Q: What does r²SCAN+rVV10 give for AlGeTe (R-3m)?
A: The mass per unit volume is 4.47 g/cm^3, the formation energy ΔEcp relative to the most competing phases is -36 meV atom⁻¹ and the cohesive energy Ec is 3.77 eV per atom.

Task: estimate the r²SCAN result for cubic KPt4Ge12 (Im-3, cubic).
Answer: mass per unit volume 8.54 g/cm^3, formation energy ΔEcp relative to the most competing phases 37 meV atom⁻¹, cohesive energy Ec 4.36 eV per atom and electronic density of states at the Fermi level N(EF) 0.54 per eV per atom

Task: estimate the r²SCAN result for trigonal Fe7Co2 (P-3m1, trigonal).
Answer: mass per unit volume 8.19 g/cm^3, formation energy ΔEcp relative to the most competing phases 11 meV atom⁻¹, cohesive energy Ec 4.79 eV per atom and electronic density of states at the Fermi level N(EF) 0.33 per eV per atom

Q: What does r²SCAN give for Chevrel-phase CuMo3S4 (P-1, triclinic)?
A: The mass per unit volume is 5.82 g/cm^3, the formation energy ΔEcp relative to the most competing phases is 24 meV atom⁻¹, the cohesive energy Ec is 4.78 eV per atom and the electronic density of states at the Fermi level N(EF) is 0.61 per eV per atom.
As measured, CuMo3S4 (rhombohedral Chevrel phase, R-3) has a density of 5.82 g/cm³.

Task: estimate the r²SCAN+D4 result for monoclinic Lu2Te3 (C2/m, monoclinic).
Answer: mass per unit volume 7.36 g/cm^3 and formation energy ΔEcp relative to the most competing phases 51 meV atom⁻¹
In the lab, Lu2Te3 (orthorhombic, Fddd) shows a density of 7.8 g/cm³ (298 K).

Q: What does r²SCAN give for CaLaNi4Si4 (Cmmm)?
A: The mass per unit volume is 5.53 g/cm^3, the formation energy ΔEcp relative to the most competing phases is 6 meV atom⁻¹, the cohesive energy Ec is 5.04 eV per atom and the electronic density of states at the Fermi level N(EF) is 0.64 per eV per atom.

Task: estimate the r²SCAN result for HfTi2Au6 (Immm).
Answer: mass per unit volume 15.42 g/cm^3, formation energy ΔEcp relative to the most competing phases -6 meV atom⁻¹, cohesive energy Ec 4.56 eV per atom and electronic density of states at the Fermi level N(EF) 0.25 per eV per atom

Task: estimate the r²SCAN result for rhombohedral FeZrN2 (R-3m, rhombohedral).
Answer: mass per unit volume 6.62 g/cm^3, formation energy ΔEcp relative to the most competing phases 104 meV atom⁻¹, cohesive energy Ec 5.98 eV per atom and electronic density of states at the Fermi level N(EF) 0.27 per eV per atom

Task: estimate the r²SCAN+U+rVV10 result for cubic Ba4Fe6O12Te (I-43m, cubic).
Answer: mass per unit volume 4.10 g/cm^3 and formation energy ΔEcp relative to the most competing phases 42 meV atom⁻¹

Q: What does r²SCAN+rVV10 give for orthorhombic Rh3SbTe2 (Cmcm, orthorhombic)?
A: The mass per unit volume is 9.73 g/cm^3, the formation energy ΔEcp relative to the most competing phases is 38 meV atom⁻¹, the cohesive energy Ec is 4.62 eV per atom and the electronic density of states at the Fermi level N(EF) is 0.46 per eV per atom.

Q: What does r²SCAN give for Pd4Be3Si (Fd-3m)?
A: The mass per unit volume is 8.42 g/cm^3, the cohesive energy Ec is 4.57 eV per atom and the electronic density of states at the Fermi level N(EF) is 0.326 per eV per atom.

Task: estimate the vdW-DF-cx result for SrGa2Br6 (R3).
Answer: mass per unit volume 3.78 g/cm^3 and formation energy ΔEcp relative to the most competing phases 20 meV atom⁻¹